r²SCAN predicts that GaMgSc3 (Cmcm) has a shear modulus of 37.9 GPa, a modulus of elasticity in tension of 95.0 GPa, a Poisson's ratio σ of 0.25, a D_calc of 3.56 g/cc, a B of 64.5 GPa and an A_U of 3.4. r²SCAN gives Pt3YBa4O12 (C2/m) (remark: metallic, and in good metals electrons carry most of the heat) a K/μ of 2.75, a compressional wave velocity of 4.57 km s⁻¹, a shear wave velocity of 2.26 km s⁻¹, an average elastic wave velocity v_m of 2.54 km s⁻¹, a Debye temperature of 306 K and a glass limit of κ_lat of 0.83 W/m·K.